DFT results

Task: estimate the r2SCAN+rVV10 result for HgPtSr2 [Amm2] (species: Cd Ga Ge Sn Tl Zn).
Answer: energy given off on taking up solid Cd 0.52 eV per Cd atom, first-step cadmium uptake by weight of starting material 9.8 %, energy given off on taking up solid Ga 1.23 eV per Ga atom, first-step gallium uptake by weight of starting material 6.1 %, energy released by reaction with elemental solid Ge 1.23 eV per Ge atom and first-step germanium uptake by weight of starting material 12.7 %